{"formula": "fragmentation of surface-bound Zr(CH3)2 into Zr(CH3) and CH3 adsorbates on ZrSi2(021) (Si as the terminating layer, unit cell edges c < a < b)", "xc": "rev-vdW-DF2", "remark": "the barrier may be too low, as DFT didn't follow the whole path", "length of the breaking Zr-C bond in the transition state [Å]": 3.35, "rigid-slab imaginary frequency at the first-order saddle point, given as a positive number [cm⁻¹]": 95, "net Bader charge of the adsorbate at the transition state [e]": 0.25, "E_ZPE(TS) − E_ZPE(IS) [eV]": 0.02}
{"formula": "amorphous Ga-Zn oxide (Ga:Zn = 1:5)", "case": "O atom (bonded to 2 Ga and 1 Zn at 1.86 to 2.04 Å), defect-free, quenched sample 6", "xc": "LAK on r2SCAN geometries", "remark": "such values missed their lab check; a learned potential made the glass", "¹⁷O quadrupole coupling C_Q (eQV_zz/h) [MHz]": 4.14}
{"formula": "the reactant complex of the gas-phase protolysis NbH3Cp2 + HCl → NbH2Cp2Cl + H2", "case": "singlet", "xc": "ωB97X-D3(BJ)", "scissile Nb–H bond distance [Å]": 1.75, "bond order (Mayer) of the Nb–H bond broken on going from reactants to products": 0.80, "scissile H–Cl bond distance [Å]": 1.32, "bond order (Mayer) of the H–Cl bond broken on going from reactants to products": 0.86, "r(Nb–Cl) for the bond made in the reaction [Å]": 4.01, "niobium-chlorine bond order from Mayer analysis for the bond that the reaction forms": 0.06}
{"formula": "β-Si3N4", "sg": "P63/m", "case": "(P(Si)–Mg(Si)) defect complex, charge 0, spin 1/2, about C1 symmetry, nucleus: Si with 4 N at 1.73 to 1.74 Å, 3.31 Å from the atom with the most spin", "xc": "hybrid DFT (HSE06)", "remark": "the isotropic part lacks core polarization", "isotropic hyperfine interaction with the ²⁹Si nucleus [MHz]": 4.40, "axial component b of the ²⁹Si hyperfine tensor (A∥ = a + 2b) [MHz]": -0.52}
{"formula": "alpha-quartz GeO2", "sg": "P3121", "case": "Mg(Ge), charge +1, spin 3/2, about C2 symmetry, nucleus: O with 1 Ge at 1.82 Å and 1 Mg at 1.97 Å, with the most spin, mean of 2 alike", "xc": "hybrid DFT (HSE06)", "remark": "a lower, rearranged state exists; the ground state is unsure", "oxygen-17 hyperfine interaction tensor eigenvalue closest to zero [MHz]": 29.5, "¹⁷O A-tensor eigenvalue of intermediate magnitude [MHz]": 30.3, "¹⁷O principal hyperfine coupling constant (largest in magnitude) [MHz]": -104, "core-polarisation term of the isotropic ¹⁷O HFCC [MHz]": 37.7}
{"formula": "H-transfer step from adsorbed CH3CHI to the Pt(111) surface, CH3CHI* → CH2CHI* + H*", "xc": "r2SCAN+rVV10//rev-vdW-DF2", "remark": "the same calculation in rev-vdW-DF2 missed its lab check", "activation energy (Ea) relative to the adsorbed reactant state [eV]": 0.94}
{"formula": "a free-standing (010) film of 6 cation layers cut from polar orthorhombic (Pca21) Hf0.5Zr0.5O2", "case": "polar axis c, Hf and Zr in alternate planes, 2×1 cell, bare, doped with 1 Ti for Hf per 53 Å² cell, dopants in the outermost cation layer", "xc": "LDA on r2SCAN+rVV10 geometries", "remark": "the same calculation in r2SCAN+rVV10 missed its lab check", "E_seg (vs. middle of the film, negative = favorable) [eV per Ti]": -0.767}
{"formula": "first intermediate in the aqueous cleavage of the Si-O bond of Si(CH2OH)(OH)2-OSiH3 (a cluster model of a low-k film or a silane's monolayer) by HF with H3O⁺", "case": "3 further explicit waters, etchant at 1 mol/L, its parts already together, associative path; at this point: adduct", "xc": "B3LYP-D4/C-PCM", "Si-O bond distance (bond to the leaving group) [Å]": 1.821, "Si–F bond distance (new bond) [Å]": 1.734, "angle θ between the newly formed bond and the bond to the leaving group (LG) [deg]": 178}
{"formula": "AlH(CH3)2* → AlH(CH3)* + CH3* on the (111) face of Al3Sc, Al/Sc-terminated, with 5.2 I nm⁻² preadsorbed", "case": "lateral cell area: 1.16 nm²", "xc": "rev-vdW-DF2", "remark": "this method missed its lab check on clean surfaces' barriers; an adsorbed state may be short-lived; only an estimate, as no saddle converged", "activation energy (Ea) relative to the adsorbed reactant state [eV]": 0.84}
{"formula": "an O vacancy near the interface of amorphous SiO2 on monolayer MoS2", "case": "4.0 Å into the amorphous SiO2 from interface 2, at a site bonded to 2 Si", "xc": "HSE06+D3(BJ)", "remark": "one site in one model; this method missed its lab check", "effective correlation energy U for defect charge q = +1 [eV]": -0.41}
{"formula": "Si3H8* → SiH3SiH2SiH2* + H* over Si-terminated CoSi2(111) in the presence of 6.3 CH2CHCH2 per nm²", "case": "lateral cell area: 1.12 nm²", "xc": "rev-vdW-DF2", "remark": "this method missed its lab check on clean surfaces' barriers; the barrier may be too high, as the path starts above the reactants' lowest state; the surface itself rearranges; the layer rearranges into a higher form than its reference, and a lower one may exist; the search may have missed a lower arrangement of the layer; a lower path may have been missed; only an estimate, as no saddle converged", "ETS relative to the gas-phase reactant [eV]": 1.04}
{"formula": "hexagonal La2O3", "sg": "P-3m1", "case": "C(O), M_tot = 1 μ_B at q = +3, M_tot = 2 μ_B at q = +2, metastable state at q = +2", "xc": "HISS", "remark": "one charge is never the lowest (negative U); a lower electronic state was found; such values missed their lab check", "Franck–Condon energy EFC in final charge state +3, from the ground-state geometry of initial charge state +2 [eV]": 1.22, "Huang-Rhys parameter for charge state +3, from the relaxed geometry of charge state +2": 52, "1D effective phonon energy ħΩ, charge +3, +3/+2 CCD [meV]": 20, "Franck–Condon energy EFC in final charge state +2, from the ground-state geometry of initial charge state +3 [eV]": 1.18, "Huang-Rhys parameter for charge state +2, from the relaxed geometry of charge state +3": 50, "1D effective phonon energy ħΩ, charge +2, +3/+2 CCD [meV]": 19}
{"formula": "the gas-phase ligand exchange SnH3Cl + AlH3 → SnH4 + AlH2Cl", "xc": "PBE0-D3(BJ)//ωB97X-D3(BJ)", "remark": "not checked against measurements", "ΔHr(T = 298 K) [kJ/mol]": -79.4}
{"formula": "Ru", "sg": "P63/mmc", "case": "(0001) cleavage with Al replacing Ru atoms at the fracture plane, Al areal density 7.9 nm⁻², i.e. 1 per 2 in-plane primitive cells, uncharged cell, interlayer spacing 2.13 Å at the cut", "xc": "r2SCAN+rVV10 on r2SCAN geometries", "remark": "not checked against measurements; r2SCAN probably overstates the clean faces' magnetism", "change in unrelaxed cleavage energy per Al atom with respect to the pristine crystal [eV]": -0.99, "maximum traction under rigid separation (estimated at the r2SCAN peak-traction opening) [GPa]": 35.6, "estimated change in peak cohesive stress (σ_max − σ_max,pure)/σ_max,pure at the r2SCAN peak-traction opening [%]": -15.3}
{"formula": "wurtzite GaN", "sg": "P63mc", "case": "Ir on Ga's site, charge +1, spin 1/2, about Cs symmetry, nucleus: N with 3 Ga at 1.94 to 1.99 Å and 1 Ir at 1.99 Å, 1.99 Å from the atom with the most spin, mean of 2 alike", "xc": "hybrid DFT (HSE06)", "spin-up minus spin-down p occupation in the atom's PAW sphere [electrons]": 0.071}
{"formula": "SiO2/Si3N4 interface", "case": "N atom (bonded to 1 N at 1.49 Å, 2 Si at 1.81 to 1.88 Å and 1 Al at 1.97 Å; bonded to the added Al; 2.7 Å into the amorphous Si3N4 from the interface) at a Si dangling bond (backed by three N) with Al in place of the Si (charge +2; 1.4 Å into the amorphous Si3N4 from the interface) in a stack", "xc": "r2SCAN ΔSCF on HSE06 geometries", "remark": "atoms' shifts narrowly missed their lab check; one small model of the interface; atoms move off their sites", "nitrogen 1s binding energy minus its average over the interior of the amorphous Si3N4 lacking the defect [eV]": 3.67}
{"formula": "β-Ga2O3", "sg": "C2/m", "case": "S(O), charge +3, spin 1/2, on the O site with 3 Ga at a mean 1.91 Å, about C1 symmetry, nucleus: S with 1 O at 1.58 Å and 2 Ga at 2.36 to 2.51 Å, part of the defect and with the most spin", "xc": "r2SCAN on HSE06 geometries", "remark": "this charge is never the stable one; the isotropic part lacks core polarization", "³³S Fermi contact hyperfine coupling [MHz]": 60.1, "uniaxial hyperfine constant (A∥ − a)/2 of sulfur-33 [MHz]": 62.6}
{"formula": "non-crystalline Ga-Zn oxide of metal composition Ga:Zn = 1:1", "case": "Zn atom (neighbours O at 1.96, 2.01, 2.02 and 2.03 Å; nearest metal Zn at 2.80 Å; 1.61 Å from the defect) at an O vacancy (charge +2; the missing O was bonded to 2 Ga and 1 Zn; nearest metals Zn at 1.6 Å, Ga at 2.2 Å, Ga at 2.6 Å, Zn at 3.2 Å and Ga at 3.3 Å)", "xc": "HSE06 on r2SCAN geometries", "remark": "such values missed their lab check; a learned potential made the glass; includes a lasting rearrangement of the glass", "electric quadrupole interaction constant C_Q(⁶⁷Zn) [MHz]": -17.0, "asymmetry ηQ of the quadrupole coupling tensor": 0.54}
{"formula": "vapor-phase conversion of RhCl3 to Rh(N(CH3)2)Cl2 by protonolysis with HN(CH3)2 (byproduct HCl)", "xc": "ωB97M-V//ωB97X-D3(BJ)", "remark": "this method missed its lab check on transition metals' reaction enthalpies; a ground state's spin is unsure", "ΔHr(T = 298 K) [kJ/mol]": -45.6, "reaction Gibbs free energy (T = 100 °C, p = 1 bar) [kJ/mol]": -44.6, "reaction Gibbs free energy (T = 200 °C, p = 1 bar) [kJ/mol]": -44.0, "reaction Gibbs free energy (T = 300 °C, p = 1 bar) [kJ/mol]": -43.6, "reaction Gibbs free energy (T = 400 °C, p = 1 bar) [kJ/mol]": -43.3}
{"formula": "AlN(0001), with OH on three in four of the top Al atoms and H2O on the rest, after adsorbing 6.0 HCl per nm²", "case": "1.00 nm² cell", "xc": "rev-vdW-DF2//r2SCAN+rVV10", "remark": "a rebuilt layer, which a real surface needn't reach; the polar slab has an unscreened field; the starting surface has a lower form", "shift of the vacuum level from the unmodified surface, relative to the potential deep in the slab [eV]": 1.20}
{"formula": "SiH3SiH2SiH2 adsorbed on Si-terminated NbSi2(10-12) precovered with 6.5 Br per nm²", "case": "1.53 nm² cell", "xc": "RPBE//rev-vdW-DF2", "remark": "the same calculation in rev-vdW-DF2 missed its lab check on clean surfaces; the surface itself rearranges; an adsorbed state may be short-lived", "formation energy relative to SiH4(g) and H2(g) [eV]": 1.09, "coverage-induced change in adsorption energy from the clean surface (positive if weaker) [eV]": 1.52}
{"formula": "amorphous In-Ga-Zn oxide (In:Ga:Zn = 5:1:3)", "case": "O atom (bonded to 3 In and 1 Ga; 3.31 Å from the defect) at interstitial H (charge -1; as H on metal; nearest metals Zn at 1.7 Å, Zn at 1.9 Å, In at 2.3 Å, Ga at 2.4 Å and Zn at 3.1 Å)", "xc": "HSE06 on r2SCAN geometries", "remark": "such values missed their lab check; a learned potential made the glass; usually not the lowest form at this charge", "¹⁷O quadrupole coupling C_Q (eQV_zz/h) [MHz]": 4.86}
{"formula": "anatase (TiO2)", "case": "Fe(Ti), net magnetization 3 μB (q = +1), 4 μB (q = 0)", "xc": "DFT (r2SCAN)", "remark": "the same atoms are lower as another defect; from an extrapolated curve; such barriers missed their lab check, and real ones can be far lower", "classical electron capture barrier at charge +1 from the configuration coordinate diagram [eV]": 0.11}
{"formula": "alpha-cristobalite SiO2 (101) surface carrying 4.9 × 10¹⁴ single silanols/cm²", "case": "loss peak (mostly the scissor of OH2 bonded to Y) in the infrared difference spectrum (after less before, reacting groups only, field normal to the surface, 20 cm-1 line width) of the step Y-O-H* + HfCl4 → Y-O-HfCl3* + HCl (earlier: YCp3 binds at O-H and loses Cp as CpH, then H2O replaces the grafted group's Cp with OH, releasing CpH (twice)), A_cell = 1.6 nm²", "xc": "r2SCAN+rVV10", "remark": "not checked against measurements; one OH had gained or lost an atom beforehand, which the equation doesn't show; noisy force constants; the product may have lower forms", "per-cell reduction in infrared intensity IIR, from peak height as a single-line equivalent [km/mol]": 23}